[r2SCAN] Cu3Fe2Ni3 in #65 (remark: doubtful: the cell and its end members may not have kept one structure): energy of mixing from Ni3Cu5 and Ni3Fe5 in the Cmmm structure = 26.65 meV/atom